Computed values

Formula; Symmetry; System; Functional; Remark; Result; experiment
SiMnSe4; C2/m, monoclinic; +0.5% biaxial strain in the (100) plane; rVV10; -; net magnetic moment 0.5 μB per atom; -
NaCaIrH6; I-4m2, tetragonal; -; HSEsol; -; theoretical band gap 4.7 eV; -
Mn2Co3Zn; P-3m1, trigonal; -; BEEF-vdW; -; net magnetic moment 1.3 μB per atom; -
Fe2Zn3Ge; P6_3/mmc, hexagonal; -; DFT-PBEsol; -; formation energy 0.2 eV per atom; -
cubic Ti3Sb; -; -0.8% biaxial strain in the (001) plane; revTPSS; -; density of states within about 0.2 eV of the Fermi level 1.648 states/eV per atom; -
Pt8Al; I4/mmm, tetragonal; -3% uniaxial strain along [001]; DFT (LDA); -; "density of states within about 0.2 eV of the Fermi level 0.886 states/eV per atom; energy relative to the unstrained cell 6.088 meV/atom; uniaxial stress, positive in tension -4.250 GPa"; -
MnFe2PtPd2; P2/m; on the lattice of MnFe2PtNi2; DFT-PBEsol; -; net magnetic moment 1.5 μB per atom; -
In3PAs2; Pm; Pm order with 44% unlike pairs; DFT-PBEsol; -; elastic Debye temperature 248.6 K; -
Cd2Ga2O5; R3m, rhombohedral; on the lattice of Cd2In2O5; DFT (LDA); -; density of states within about 0.2 eV of the Fermi level 0.372 states/eV per atom; -
Nb5Si3; I4/mcm, tetragonal; at 12 GPa; PBEsol+DMFT; -; theoretical band gap 0.0 eV; Nb5Si3 (I4/mcm) at ambient pressure: band gap = 0 eV (metallic, no gap)
YGaSn; P6/mmm, hexagonal; -; PBEsol+SOC; -; theoretical band gap 0.0 eV; -
MnPtAg2; P4/mmm, tetragonal; at 2.5 GPa; DFT-HSE06; -; net magnetic moment 1.2 μB per atom; -
SrSnZr2O6; R3, rhombohedral; at 4 GPa; WC; -; mean electron effective mass 0.75 electron masses; -
ScZrNO2; Imma; -; MACE-MPA-0 (machine-learned potential); without LO-TO splitting; highest zone-center phonon frequency 710 cm⁻¹; -
layered monoclinic GeS2; -; -; r2SCAN+rVV10; -; lowest optical phonon at the zone centre (negative if imaginary) 23.08 cm⁻¹; -
Nb2Mo5; I4/mmm, tetragonal; -1.6% uniaxial strain along [110]; SevenNet-l3i5 (machine-learned potential); -; "energy relative to the unstrained cell 1.183 meV/atom; uniaxial stress, positive in tension -1.447 GPa"; -
YSiTe3; P-31m, trigonal; -; RS-DDH; -; theoretical smallest direct gap 1.637 eV; -
Nb8Ni3Pt; C2/m, monoclinic; -; MACE-MPA-0 (machine-learned potential); -; "shear modulus (Hill average) 40.39 GPa; Young's modulus (Hill average) 113.2 GPa; Poisson's ratio (Hill average) 0.402; longitudinal speed of sound in a polycrystal 5.062 km/s; transverse speed of sound in a polycrystal 2.054 km/s; elastic Debye temperature 274.1 K"; -
Na2LiSbTe4; I-4, tetragonal; -; DFT-PBEsol; doubtful; lattice constant c 8.276 Å; -
Ti2SiGe3; C2, monoclinic; -; OFR2; doubtful: it includes the strain energy of another functional's geometry; formation energy -0.4 eV per atom; -
CaRhAs; P2_13, cubic; -; DFT-HSE06; -; density of states within about 0.4 eV of the Fermi level 0.226 states/eV per atom; -
YCuTe2; P-3m1, trigonal; -; DFT-PBEsol; -; formation energy -0.8 eV per atom; -
C18H12ClN3O3; P-1; -; DFT (LDA); -; theoretical smallest direct gap 2.191 eV; -
Li2CdSiSe2Te2; Fmm2, orthorhombic; -; DFT-PBEsol; -; elastic Debye temperature 186.0 K; -